Calculated properties

HfO2(-111) (monoclinic, hydroxylated, terminal OH 2.3/nm², bridging OH 2.3/nm²), reaction Ru(tmm)(CO)3 → RuC7H6O3* (in which the surface's O-H bond parts; Ru(tmm)(CO)3 = tricarbonyl(trimethylenemethane)ruthenium), 1.31 nm² cell, gas at 10 Pa / transition-state theory on rev-vdW-DF2//r2SCAN+rVV10 (remark: this method missed its lab check on sticking probabilities) / Arrhenius activation energy of the reaction from the adsorbed state at 250 °C: 0.63 eV / log10 of the rate constant from the adsorbed state in s⁻¹ at 250 °C: 5.6 / base-10 logarithm of the reverse rate coefficient in s⁻¹ at 250 °C: 7.5 / log10 of forward reaction events per site per second at 250 °C, disregarding the reverse reaction: -2.7